Task: estimate the SevenNet-l3i5 (machine-learned potential) result for triclinic hafnium zirconium tin oxide (HfZr2SnO8) (P-1).
Answer: volume 13.0 Å3/atom

Q: What does PBEsol give for a (11-20) slab of hexagonal magnesium rhenium nitride (MgReN2) (P6_3/mmc) (5.8 Å film)?
A: The surface energy is 1.64 J/m^2.

Q: What does PBE give for a neutral hafnium vacancy (site 1 of 2) in orthorhombic Ti2Hf2CN3 (Pmm2) (32-atom cell)?
A: The average outward relaxation of the first-neighbor shell around the defect is 0.060 Å and the maximum displacement of a host atom from its unrelaxed position is 0.155 Å.

Task: estimate the PBE result for a sheet of As4S3Se3.
Answer: theoretical largest gap near E_F 0.901 eV and theoretical electronic gap between occupied and empty levels 0.901 eV